a mean-field microkinetic model on rev-vdW-DF2 (worse than guessing on published processes) predicts that thermal ALD of copper on Cu(111) from Cu(1-dimethylamino-2-propoxide)2 with O3 as co-reactant (doses: 10 Pa for 2 s then 100 Pa for 10 s, with 5 s purges, dmap: 1-dimethylamino-2-propoxide) (remark: this model missed its lab check; deposition by the precursor itself is probably false at low temperatures; the growth of metal is probably false, as such processes give oxides; the precursor already loosens a ligand as it lands; the model has no sink for the precursor's carbon, so any that stays limits growth; saturation is unsure, as dense layers rebuild the surface; no growth of Cu, with solid CuO favoured; that may be false, as this functional puts deposition too far uphill) has a net growth per cycle of copper at a deposition temperature of 100 °C of 0.00 atoms/nm².